Computed values

Within DFT-r2SCAN, La2NTeF [I-4m2] is found to have an average volume per atom of 23 Å3/atom.
ScIBr [P21/m] was studied in r2SCAN+rVV10, where its average volume per atom equals 31 Å3/atom.
Within DFT-r2SCAN, Cu6Zn5 [Immm] is found to have an average volume per atom of 13 Å3/atom.
Ca6EuO(PO4)4 [R-3m] was studied in DFT-r2SCAN, where its average volume per atom equals 13 Å3/atom.
Rb2TiSe2S [P-1] was studied in r2SCAN+rVV10, where its average volume per atom equals 33 Å3/atom.
Within r2SCAN+rVV10, Fr2PtSb [Amm2] is found to have an average volume per atom of 41 Å3/atom.
Sr5Zn4Ga [P4/mmm] was studied in DFT-r2SCAN, where its average volume per atom equals 29 Å3/atom.
Within DFT-r2SCAN, BaSr3Ag [Cm] is found to have an average volume per atom of 48 Å3/atom.
Ca2Cu2Si3 [Cmcm] was studied in DFT-r2SCAN, where its average volume per atom equals 18 Å3/atom.
Within DFT-r2SCAN, CaMn6As4 [P-6m2] is found to have an average volume per atom of 17 Å3/atom.
La6RuAg2 [P2_1/c] was studied in DFT-r2SCAN, where its average volume per atom equals 31 Å3/atom.
Within DFT-r2SCAN, DyCuPb [P6_3/mmc] is found to have an average volume per atom of 22 Å3/atom.